Computed values

Compound & Space group & Method & Result \\
\hline
Cs2Li4BiSb & Pmm2 & r2SCAN+rVV10 & mean Bader atomic volume of cesium 45.9 Å^3; mean Bader atomic volume of lithium 4.5 Å^3; mean Bader atomic volume of bismuth 74.5 Å^3; mean Bader atomic volume of antimony 72.7 Å^3 \\
Sn₂VF₆ & C2/m, No. 12 & r2SCAN+U+rVV10 & mean Bader atomic volume of tin 20.4 Å^3; mean Bader atomic volume of vanadium 10.8 Å^3; mean Bader atomic volume of fluorine 13.3 Å^3 \\